{"formula": "monoclinic arsenic selenide", "sg": "P2₁/c", "case": "arsenic-site mercury (Hg_As) (site 1 of 2), substitution level 1/16", "xc": "rVV10", "substitutional energy [eV]": 1.03}
{"formula": "La₄RhGa₃", "sg": "Pmm2", "case": "lanthanum-site scandium (Sc_La) (next to 7 Ga), substitution level 1/16", "xc": "PET-OMat-S (machine-learned potential)", "substitutional energy [eV]": 0.35}
{"formula": "A15 V3Pt", "sg": "Pm-3n", "case": "Fe substituting for Pt, 1 in 8", "xc": "LDA", "remark": "doubtful: it includes the strain energy of another functional's geometry", "substitutional energy [eV]": 0.71}
{"formula": "RbCl", "sg": "R3m", "case": "Sr substituting for Rb (site 1 of 2), 1 in 14", "xc": "GGA-PBEsol", "remark": "doubtful", "substitutional energy [eV]": 0.72}
{"formula": "C38-type manganese aluminum germanide", "case": "aluminum-site lithium (Li_Al), substitution level 1/8", "xc": "BEEF-vdW", "remark": "doubtful: it includes the strain energy of another functional's geometry", "substitutional energy [eV]": -0.13}
{"formula": "CuAl3", "sg": "I4/mmm", "case": "Hg substituting for Al (site 1 of 2), 1 in 24", "xc": "PET-OMat-S (machine-learned potential)", "substitutional energy [eV]": 0.58}
{"formula": "eta-carbide-type Ti₄Cu₂O", "case": "titanium-site chromium (Cr_Ti) (6-fold site), substitution level 1/16", "xc": "GGA-PBEsol", "substitutional energy [eV]": 1.04}
{"formula": "Ba₃Ag₂", "sg": "R3̄", "case": "silver-site lithium (Li_Ag), substitution level 1/12", "xc": "r²SCAN", "substitutional energy [eV]": 0.66}
{"formula": "NaLa₂RuO₆", "sg": "P2₁/c", "case": "sodium-site lithium (Li_Na), substitution level 1/4", "xc": "PET-OMat-S (machine-learned potential)", "remark": "not the ground state", "substitutional energy [eV]": -0.55}
{"formula": "Sn₂Si₆C₇Ge", "sg": "Cm", "case": "carbon-site nitrogen (N_C) (site 2 of 7), substitution level 1/14", "xc": "r2SCAN+SOC", "remark": "doubtful: it includes the strain energy of another functional's geometry", "substitutional energy [eV]": -0.02}
{"formula": "TiAl₂", "sg": "I4₁/amd", "case": "titanium-site tungsten (W_Ti), substitution level 1/8", "xc": "r²SCAN", "substitutional energy [eV]": 1.40}
{"formula": "V6RhSi", "sg": "Pm-3", "case": "Sn substituting for Si, 1 in 4", "xc": "optB86b-vdW", "remark": "doubtful: it includes the strain energy of another functional's geometry", "substitutional energy [eV]": 1.61}
{"formula": "YRh₂Sn", "sg": "I4/mmm", "case": "tin-site indium (In_Sn), substitution level 1/8", "xc": "PET-OMAD-S (machine-learned potential)", "substitutional energy [eV]": 0.20}
{"formula": "Hf₂Nb₂S₇Te", "sg": "Cm", "case": "sulfur-site nitrogen (N_S) (site 2 of 7), substitution level 1/14", "xc": "r2SCAN+D3(BJ)", "remark": "doubtful", "substitutional energy [eV]": 0.68}
{"formula": "Hf₂TiNbSi₈", "sg": "C222", "case": "hafnium-site tantalum (Ta_Hf), substitution level 1/8", "xc": "AM05", "remark": "doubtful: it includes the strain energy of another functional's geometry", "substitutional energy [eV]": 0.04}
{"formula": "Sc2GaAl2N5", "sg": "R3m", "case": "Hg substituting for Al (site 2 of 2), 1 in 8", "xc": "HSE", "remark": "doubtful: it includes the strain energy of another functional's geometry", "substitutional energy [eV]": 8.46}